Calculated properties

Calculations on tetragonal Hf4CoNi3Ge4 [I-42m] (under biaxial strain of -1% in the (001) plane) with DFT-r2SCAN yield a lattice parameter along the a axis of 5.306 Å, a lattice parameter c of 12.83 Å, a density ρ of 11.40 g/cm3, a mean nearest-neighbour (NN) spacing of 2.518 Å, a shortest center-to-vertex distance in the Co coordination polyhedron of 2.426 Å and a first-shell Co bond distance (max.) of 2.808 Å. Calculations on monoclinic Lu2AlNbO7 [Cm] (biaxially strained by +1.6% in the (001) plane, cell otherwise fixed) with DFT-PBEsol (remark: doubtful) yield an average electron effective mass of 2.70 m_e. With vdW-DF-cx, we obtain for α-BFO ([0001], [11-20] shear strain component = +3.6%) a computed lowest direct band-gap energy E_dir of 0.885 eV. With PET-OMat-S (machine-learned potential), we obtain for tetragonal ordered IrGe0.5Si0.5 [P4/nmm] a cell volume per atom of 14.8 A^3/atom. Experimentally, ZrS3 (ZrSe3 type, P21/m) at ambient pressure has a smallest direct gap of 2.57 eV (single crystal, E perpendicular to b, optical absorption). With HSE06+D3(BJ), we obtain for ZrS3 [Cmcm] (at 4.5 GPa) a computed lowest direct band-gap energy E_dir of 1.588 eV. With DFT-r2SCAN, we obtain for CoPd4NiSn2 [Amm2] (remark: doubtful: it includes the strain energy of another functional's geometry) a formation enthalpy of -0.27 eV atom⁻¹. Calculations on trigonal SrNiTeO6 [P312] with GW (G₀W₀@PBE) yield a computed band gap Eg of 2.64 eV. With DFT-r2SCAN, we obtain for hexagonal UIr3B2 [P6/mmm] (uniaxial [0001] strain of +1.5%) a net spin moment of 0.34 μB per atom. Calculations on Zr2BiN [P63/mmc] with DFT-r2SCAN yield a cell volume per atom of 18.2 A^3/atom. Calculations on Cu3Ga3SiSe8 [P-4] with DFT-HSE06 yield a computed band gap Eg of 2.02 eV. With DFT-HSE06, we obtain for body-centered cubic vanadium (uniaxial [111] strain of +2.25%) an electronic DOS in a window of about ±0.2 eV centered on the Fermi energy of 1.307 states/eV per atom, a ⟨vF⟩ of 5.210 10⁵ m/s, a strain energy of -1.396 meV per atom and a longitudinal stress in uniaxial tension (+) or compression (−) of -0.218 GPa. With AK13, we obtain for PbSnMgTe3 [C2/c] (C2 order with 71% unlike pairs) (remark: doubtful: a label or description may not fit the structure that was computed) a strong-absorption onset (α = 10 μm⁻¹) of 1.393 eV, a R at 589 nm of 52.09 %, a refractive index at a wavelength of 589 nm of 4.756, a k (589 nm) of 2.565, a refractive index at a wavelength of 193 nm of 1.595 and a k (193 nm) of 1.384. With MACE-MPA-0 (machine-learned potential), we obtain for tetragonal TiW2Al5 [P4/mmm] a second-order elastic constant C44 of 99.34 GPa and a ν (Hill average) of 0.383. With DFT-PBEsol, we obtain for monoclinic BaSiAs2O8 [C2/m] (remark: doubtful) a direction-averaged hole mass mh (harmonic mean) of 2.240 m_e. With DFT-PBEsol, we obtain for orthorhombic ordered Cd0.4Hg0.6S0.4Te0.6 [Imm2] (external pressure of 1.5 GPa) an electronic DOS in a window of about ±0.2 eV centered on the Fermi energy of 0.385 states/eV per atom. Calculations on orthorhombic MnZn3Te2Se2 [Cmm2] with DFT (LDA) (remark: not the ground state) yield a net spin moment of 0.62 μB per atom. Calculations on cubic VRu2Ga [Pm-3m] with DFT-PBEsol yield a formation enthalpy of -0.43 eV atom⁻¹. With evGW0@r2SCAN, we obtain for Pb2CdS2Se [Imm2] (+1.5% shear strain between [001] and [100]) a computed band gap Eg of 1.14 eV. Calculations on monoclinic Hg2InGa4 [C2/m] with vdW-DF3-opt1 yield an electronic DOS in a window of about ±0.2 eV centered on the Fermi energy of 0.408 states/eV per atom. With HSE06+D3, we obtain for RuO4 [C2/c] (at 3 GPa) a cell volume per atom of 13.8 A^3/atom. With vdW-DF-cx, we obtain for Pd2Pt6Zr [Imm2] an electronic DOS in a window of about ±0.2 eV centered on the Fermi energy of 0.900 states/eV per atom. Calculations on orthorhombic Na2Ge4O9 [Pca2_1] with SevenNet-0 (machine-learned potential) yield a lowest zone-center optical phonon frequency (negative if imaginary) of 36.57 cm-1. Calculations on RbNaBa2P2 [P-4m2] with AM05 yield a Debye temperature from elastic constants of 174.5 K. With r2SCAN+D3(BJ), we obtain for monoclinic InSb3S2Se2Te2 [Cm] a formation enthalpy of -0.35 eV atom⁻¹.